formula, space group, theory, volume [Å³/atom]
In4GaP5, Cm, MACE-MPA-0+D3(BJ) (machine-learned potential), 24.8